PBEsol predicts that AlHfZrNbO8 (I-4) (remark: doubtful: the cell and its end members may not have kept one structure) has an alloy formation enthalpy from the I-4 parent compounds AlZr2NbO8 and AlHf2NbO8 of 0.211 meV/atom.